compound	functional	remark	energy of a form that breaks surface bonds, relative to the lowest intact form [eV]
Fe_3 on F-terminated TiN(111), F filling every site of the next N layer	r2SCAN+rVV10	an idealized termination; this method missed its lab check; reactions weren't searched for, so a lower one may exist	-2.45
a 6-atom Rh cluster on α-cristobalite SiO2(101) with 2.4 OSiMe3 and 2.4 OH per nm²	r2SCAN+rVV10	this method missed its lab check; reactions weren't searched for, so a lower one may exist	-0.78
a 3-atom Re cluster on Si(111), with one CH3 on each top Si atom	r2SCAN+rVV10	this method missed its lab check; reactions weren't searched for, so a lower one may exist	-1.85
W6 cluster adsorbed on clean IrO<sub>2</sub>(110)	r2SCAN+rVV10	the thin slab distorts; this method missed its lab check; reactions weren't searched for, so a lower one may exist	-4.42
5-atom Ta cluster on bare β-Si<sub>3</sub>N<sub>4</sub>(0001)	r2SCAN+rVV10	the surface is metastable, as it has a lower form; this method missed its lab check; reactions weren't searched for, so a lower one may exist	-0.56
a 3-atom Mg cluster on bare wurtzite ZnO(10-10)	r2SCAN+rVV10	this method missed its lab check; reactions weren't searched for, so a lower one may exist	-1.40
Fe6 cluster adsorbed on clean RuO<sub>2</sub>(110)	DFT-PBEsol	the slab's magnetism may be an artefact; the same calculation in r2SCAN+rVV10 missed its lab check; reactions weren't searched for, so a lower one may exist	-0.28
Ni_5/CoSi<sub>2</sub>(111) (bare, Si-Co-Si-terminated)	r2SCAN+rVV10	this method missed its lab check; reactions weren't searched for, so a lower one may exist	-0.22